the aqueous equilibrium NH2OH ⇌ NH2O⁻ + H⁺ (ligand, in any protonation state: hydroxylamine) was studied in ωB97M-V/SMD//B3LYP-D4 with 12 explicit outer waters (remark: the method's mean absolute error on like measurements is 1.1 log units), where its pKa at 25 °C equals 11.8 and its standard Gibbs energy of reaction at 25 °C equals 67.4 kJ/mol.
Within RPBE + a wind-force scattering model, the jump of one host Rh atom into a neighboring Rh vacancy in RhSi (P213) (2.89 Å jump with fractional vector -0.19, -0.31, 0.5) (remark: the same calculation in r2SCAN missed its lab check; may be far off, as the crystal has few carriers; its sign is often wrong in transition metals) is found to have an electron-wind coefficient K, the wind's effective charge times the resistivity (negative if pushed along the electron flow) (current along the jump) of -207 μΩ cm.
Within PBEsol on r²SCAN+rVV10 geometries, the 8-formula-unit SrTiO₃ perovskite supercell with 7 Ba substituted for Sr (unstressed R3m structure, one quasi-random configuration, a ≤ b ≤ c in pseudocubic notation) (remark: not checked against measurements) is found to have a mean Born effective charge of Ba along a of 2.79 e, a mean Born effective charge of Ba along b of 2.79 e, a mean Born effective charge of Ba along c of 2.79 e, a mean Born effective charge of Sr along a of 2.61 e, a mean Born effective charge of Sr along b of 2.61 e and a mean Born effective charge of Sr along c of 2.61 e.
NH₃* + F* → NH₂* + HF* on Al-terminated Al₃Ti(110) was studied in harmonic transition-state theory on RPBE//rev-vdW-DF2 (remark: a lower minimum lies just before the saddle), where its log10 of the forward rate constant in s⁻¹ (200 °C, per site at unit coverages) equals -1.7, its log10 of the forward rate constant in s⁻¹ (300 °C, per site at unit coverages) equals 0.8 and its log10 of the forward rate constant in s⁻¹ (400 °C, per site at unit coverages) equals 2.5.